Calculated properties

Task: estimate the rev-vdW-DF2//r2SCAN+rVV10 result for the reaction H2 → H* + H* (on the surface's metal atoms) on bare cubic TaN(100), distorted (1.54 nm² cell) (remark: not checked against measurements; a structure isn't fully relaxed; its electronic state is in doubt; the ideal slab's distortion is peculiar to this cell).
Answer: adsorbed-product state energy with respect to the isolated reactants -0.83 eV

Q: What does a mean-field microkinetic model on rev-vdW-DF2 (worse than guessing on published processes) give for a three-step thermal ALD process for CoAl on the Al/Co-terminated (110) surface of CoAl with Co(Me-amd)2, Al(CH$_{3}$)$_{3}$ and H$_{2}$ dosed in that order (doses: 10 Pa for 2 s then 100 Pa for 10 s then 100 Pa for 10 s, with 5 s purges, Me-amd: N,N'-dimethylacetamidinate) (remark: this model missed its lab check; the model has no sink for the precursor's carbon, so any that stays limits growth; growth, off the film's composition; the amount may depend on the film's assumed reach; the co-reactant alone keeps depositing its own metal)?
A: The net Al deposition per ALD cycle at 400 °C is 32 atoms/nm² and the net Co deposition per ALD cycle at 400 °C is 6.3 atoms/nm².

Task: estimate the HSE06 hybrid DFT result for the point defect W$_{\mathrm{Ga}}$ in beta-gallia (Ga site with 6 O ligands, mean bond length 2.00 Å, net spin moment 0 μB when the charge is +3 and 1 μB when it is +2) (remark: such values missed their lab check).
Answer: emission FWHM at 0 K for electron capture in charge state +3 0.55 eV

Task: estimate the PBE0-D3(BJ)//ωB97X-D3(BJ) result for the gas-phase ion-pair formation e⁻ + SnH(OMe)3 → SnH(OMe)2⁻ + OCH3⁺ (rearranged) + e⁻ (remark: not checked against measurements).
Answer: thermochemical reaction threshold ΔE(0 K) 7.91 eV

Task: estimate the optB88-vdW//r2SCAN+rVV10 result for the reaction C6H6N* + H* → aniline at a full inhibitor layer of aniline (bound by aniline + OH* → C6H6N* + H2O; 2.7 per nm²) on amorphous MoO$_{3}$ slab with a surface OH density of 4.1 per nm², modeling the native oxide on molybdenum (1.46 nm² supercell) (remark: r2SCAN+rVV10 missed its lab check on layers' densities and losses; from a constrained structure, not a true saddle; one patch of a glass that a learned potential made).
Answer: E$_{a}$ 0.66 eV

Q: What does r2SCAN meta-GGA give for As on the Si site at the (103)[010] symmetric tilt grain boundary in C11b MoSi$_{2}$ (A = 0.99 nm² per solute) (remark: not checked against measurements)?
A: The Rice-Wang strengthening energy per solute atom (positive = strengthening, negative = embrittling), solute in its most stable site on either fracture surface is -1.31 eV, the Δ(2γ_int), solute at its most stable site on either fracture surface is -0.21 J/m^2 and the energy to transfer the solute from a substitutional site in bulk MoSi$_{2}$ to its most stable site on either fracture surface is -1.42 eV.

Q: What does rev-vdW-DF2 give for SiH(CH$_{3}$)$_{2}$ adsorbed on the Ru(0001) surface?
A: The shortest Si-Ru distance (adsorbate Si, surface Ru) is 2.39 angstrom, the shortest H-Ru distance (adsorbate H, surface Ru) is 1.70 angstrom, the longest C–Si bond in the adsorbed species is 1.92 angstrom and the silicon–hydrogen bond length in the adsorbate is 1.80 angstrom.

Task: estimate the ωB97M-V//r2SCAN+rVV10 result for the etch step (*O)Si(CH3)3 + SF4(g) → (*O)SiF(CH3)2 + CH3(SF3)(g) (SF4 replacing CH3) on trimethylsilylated α-cristobalite SiO$_{2}$(101) with 2.4 OSiMe3 and 2.4 OH per nm² (1.63 nm² surface cell) (remark: not checked against measurements).
Answer: adsorption energy of the reactant in the initial state, negative when bound -0.32 eV, energy of reaction between the separated reactants and the separated products -1.93 eV, best-site net reaction energy including product desorption, relative to the separated reactants -2.13 eV and energy of reaction from the isolated reactants to the adsorbed products, without desorption -2.55 eV

Q: What does r2SCAN+rVV10 give for the band of the bend of SiH bonded to three Si (4 modes per cell) at the reacting site before the step SiH3* → SiH* + H2(g) (at two bonded surface atoms (Ge-SiH3 and Ge-H)) on otherwise H-terminated Si(110) (cell area 1.3 nm²)?
A: The harmonic frequency ω of the band's lowest-frequency mode is 611 1/cm and the harmonic wavenumber of the highest mode in the band is 652 1/cm.

Task: estimate the HSE06 ΔSCF result for a Si atom (bonded to 3 O at 1.60 to 1.62 Å and 1 Cl at 2.03 Å; bonded to the added Cl; 3.2 Å into the amorphous SiO2 from the interface) at a Si dangling bond (backed by three O) with added Cl (charge 0; 2.9 Å into the amorphous SiO2 from the interface) in a stack of SiO2 on Si(001) (remark: atoms' shifts narrowly missed their lab check; one small model of the interface; the frozen core made Si's shifts 12% too large in test molecules).
Answer: E$_{B}$(Si 2p, with defect) − E$_{B}$(Si 2p, same atom without defect) 0.87 eV

Q: What does a collision-limit estimate on ωB97M-V//PBE0-D3(BJ) give for the gas-phase reaction Sn(NMe2)3 → Sn(NMe2)2 + NMe2 (remark: not checked against measurements)?
A: The log10 of the upper limit to the high-pressure-limit rate constant (s⁻¹) at 200 °C is 10.7 and the log10 of the upper limit to the high-pressure-limit rate constant (s⁻¹) at 300 °C is 12.2.

Q: What does RPBE//r2SCAN+rVV10 give for the reaction SiCl4(g) → SiCl3* + Cl* (dissociative adsorption; SiCl3 goes to the Si atom and Cl to the C atom) at an atom of a step's edge and a top atom bonded to it (bare C and bare Si) on otherwise H-covered 4H-SiC(0001) with bilayer steps (2.62 nm² cell) (remark: not checked against measurements)?
A: The ΔE$_{ads}$ before reaction (negative if bound) is 0.26 eV and the reaction energy with the separated reactants as the zero of energy, to the product is 0.21 eV.

Q: What does r2SCAN+rVV10 on rev-vdW-DF2 geometries give for one Pd atom on free-standing monolayer 1H-TaS2 with two S vacancies, one in each face and as close as they can be (remark: this method missed its lab check; noisy, as this method makes the sheet falsely magnetic)?
A: The E$_{b}$ at the lowest-energy site, relative to the free atom (positive = bound) is 5.18 eV, the penetration transition-state energy vs. free atom is -3.91 eV, the relative energy of the deepest site (zero: adatom on pristine sheet) is -2.04 eV and the ΔE$_{TS}$ for passing through the sheet (ref. adatom on pristine sheet) is -0.76 eV.

Task: estimate the optB88-vdW//rev-vdW-DF2 result for MoOCl$_{3}$ adsorbed on the Mo(110) surface (remark: the same calculation in rev-vdW-DF2 missed its lab check on binding energies; some starts fell apart, so it may be short-lived).
Answer: adsorption Gibbs free energy ΔG$_{ads}$(T, p) at T = 200 °C and p = 10 Pa, harmonic approximation -3.75 eV, adsorption Gibbs free energy ΔG$_{ads}$(T, p) at T = 300 °C and p = 10 Pa, harmonic approximation -3.44 eV and adsorption Gibbs free energy ΔG$_{ads}$(T, p) at T = 400 °C and p = 10 Pa, harmonic approximation -3.14 eV

Q: What does r2SCAN+rVV10 give for a C atom (bonded to 2 H and 2 C) of intact adsorbed EtCOOH on a-Al$_{2}$O$_{3}$ (7.2 OH/nm²) (surface coverage 0.90 nm⁻²) (remark: one small patch, and a learned potential made the glass; the surface is metastable, as it has a lower form)?
A: The min. C-H bond distance is 1.09 angstrom, the maximum C–H bond length is 1.10 angstrom, the shortest C–C bond is 1.50 angstrom, the largest bonded C–C distance is 1.52 angstrom and the vertical distance above the highest heavy atom of the adsorbate-free surface is 1.9 angstrom.

Task: estimate the HISS result for a Si dangling bond (backed by one Ge, one O and one Si) with added O near the interface of HfO2/SiO2 on Si0.75Ge0.25(001) strained to Si (0.6 Å into the Si0.75Ge0.25 from interface 1, the upper (001) face of Si0.75Ge0.25 against SiO2) (remark: one site in one model; the site was built around H, so may be tight; a lower structure may be missing; the passivant also bonds to other atoms; not checked against measurements).
Answer: passivation reaction energy relative to O$_{2}$ molecules, with the Fermi level at Si$_{0.75}$Ge$_{0.25}$ midgap (negative if exothermic) -3.47 eV and passivation reaction energy (negative if exothermic) from H2O, releasing H2 (Fermi level at mid-gap of Si0.75Ge0.25) -0.71 eV